* glassy InGaZnO4, O atom (neighbours Zn at 2.04 Å (which has 4 O), In at 2.08 Å (5 O), Zn at 2.09 Å (4 O), In at 2.11 Å (5 O); 2.75 Å from the defect) at an O vacancy (charge 0; the missing O was bonded to 2 In and 1 Zn; nearest metals Zn at 1.7 Å, In at 1.8 Å, In at 2.2 Å, Zn at 2.7 Å and Zn at 3.1 Å), convolved with a 1 eV broadening function, energies calibrated on the observed peak of ZnO: r2SCAN with a full core hole (remark: not checked against measurements; a learned potential made the glass) cross section at the 1st of 3 maxima in the O K-edge NEXAFS spectrum 0.58 Mb, cross section at the 2nd of 3 maxima in the O K-edge NEXAFS 1.01 Mb, σ_abs at the 3rd of 3 O K-edge peaks 0.83 Mb